At the r²SCAN level, Ti in solid solution in trigonal W2C (space group P-31m, #162) (rich limits set by the pure elements or spontaneous vacancies, ignoring other compounds) (remark: this method missed its lab check) shows an activation energy for W-vacancy-mediated diffusion at equilibrium under W-rich conditions, referenced to the most stable site of 4.44 eV and an activation energy for W-vacancy-mediated diffusion at equilibrium under C-rich conditions, referenced to the most stable site of 4.40 eV.